Crystal  Symmetry  Functional  Mean distance from Rb to its nearest neighbour [Å]  Mean distance from K to its nearest neighbour [Å]
KRb3F2Cl2  Pm  PBE  2.804  2.539